1. Sm2Fe4Co13 [R3m]: r²SCAN density 8.63 g/cm³, energy above competing phases 58 meV/atom, states at Fermi level 0.79 per eV per atom
2. Ga4SnSb2Te [I-42m]: r2SCAN+rVV10 density 5.51 g/cm³, energy above competing phases 21 meV/atom, cohesive energy 3.15 eV/atom
3. MnTi2O2(PO4)2 [P21/c]: r2SCAN+U density 3.49 g/cm³, energy above competing phases 0 meV/atom
4. Nb2Ru5SiB2 [P4/mbm]: r²SCAN density 9.85 g/cm³, energy above competing phases -128 meV/atom, cohesive energy 6.79 eV/atom, states at Fermi level 0.33 per eV per atom